DFT results

HfCl$_4$ on pristine WC(0001) with an outermost W layer, not dissociated, surface concentration 1.14E14 cm-2
functional: r2SCAN+rVV10
remark: partly dissociated, with a bond stretched by over 18%; at best metastable, as a reacted form is lower in r2SCAN+rVV10
shortest Hf(adsorbate)-W(surface) bond length: 2.83 Å
shortest Cl(adsorbate)-W(surface) bond length: 2.56 Å
largest adsorption-induced change in Hf-Cl bond length: 0.516 Å

Hf(OtBu)4 adsorbed on bare W(110), coverage 0.67 per nm², intact
functional: rev-vdW-DF2
shortest Hf(adsorbate)-W(surface) bond length: 2.78 Å